DFT results

* Si6H14O5 (C2), at 3 GPa: r2SCAN theoretical smallest valence-to-conduction band gap at the same k-point 3.942 eV
* CsHN2MoO9 (P21/c): r2SCAN calculated density 2.967 g cm⁻³, mean NN distance 1.463 Å, unit-cell edge length a 5.801 Å, lattice constant b 14.24 Å, length of lattice vector c 11.87 Å, β (conventional cell) 113.5 deg